## rock-salt BaO [Fm-3m]
r2SCAN, with a core hole results
mean EB(O 1s) with the core hole included: 527.19 eV
span of 1s XPS binding energies over all oxygen sites: 0.00 eV

## BiCu₂O₆P [Pnma], element: O
r2SCAN, with a core hole results
mean EB(O 1s) with the core hole included: 529.42 eV
span of 1s XPS binding energies over all oxygen sites: 1.23 eV